With DFT (PBEsol), we obtain for CuAgAl2Se2Te2 (P1) (remark: doubtful) a static dielectric constant of 11.
With DFT (PBEsol), we obtain for LiLuS2 (I41/amd) a static dielectric constant of 19.
Calculations on LuSb2O4Cl (P4/mmm) (ε_biax = +1.6% in the (100) plane) with r2SCAN+D3(BJ) yield a static dielectric constant of 38.
Calculations on Sr2TaNO3 (Cmcm) (-3.6% biaxial strain in the (010) plane, other dimensions held) with DFT (PBEsol) (remark: doubtful) yield a static dielectric constant of 54.